Calculated properties

Formula; Space group; Method; Formation enthalpy [eV atom⁻¹]
BaCaIrGa; R3m; r2SCAN+rVV10; -0.46
Sc2Cu3Ga4; Cmce; r²SCAN; -0.42
La4Ni3Al16; P4/mmm; r²SCAN; -0.43
NpO2Cl; P21/m; r2SCAN+rVV10; -2.87
ZrAgZn10; Pmmm; r²SCAN; -0.08
Ca2AcPaSb4; P2/m; r2SCAN+rVV10; -1.09
YPd2Cu; I4/mmm; r²SCAN; -0.62
NaZnAsS3; P21/m; r2SCAN+rVV10; -0.70
EuOsIrSi2; I-4m2; r²SCAN; -0.87
LaBi2O4Cl; P4/mmm; r²SCAN; -2.18
Hf4ZnSnN2; P-6m2; r²SCAN; -1.07
La2AlGe3; Imm2; r²SCAN; -0.77
Cu2SbF8; C2/m; r2SCAN+U; -2.06
Ba3Al2(HPO3)6; R-3; r²SCAN; -2.38
Cu2Au6Al; P42/mnm; r²SCAN; -0.15
Rb4KCd3F12; Im-3m; r²SCAN; -2.62
Cu11Mn13O32; C2/m; r2SCAN+U; -1.50
PdV4Te8; R-3m; r2SCAN+rVV10; -0.39
ordered Sr0.5Ca0.5PbCl4; P2/m; r2SCAN+rVV10; -2.10
Zr2Ir12Si7; P-3; r²SCAN; -0.84
MnH2Te2; C2/m; r2SCAN+rVV10; -0.20
Y3Ru2Si3; Cmcm; r²SCAN; -0.91
ScNbNi14; P4/mmm; r²SCAN; -0.13
BaPm2PtO5; P4/mbm; r²SCAN; -2.90